We ran r2SCAN on HSE06 geometries on an interstitial nickel atom in monoclinic HfO<sub>2</sub> (charge -1, spin 1/2, about C1 symmetry, nucleus: O with 4 Hf at 2.10 to 2.26 Å and 1 Ni at 2.14 Å, 2.14 Å from the atom with the most spin) (remark: this charge is never the stable one) and found that its e²qQ/h for ¹⁷O is 1.56 MHz and its net spin within the atom's Voronoi cell is 0.074 electrons.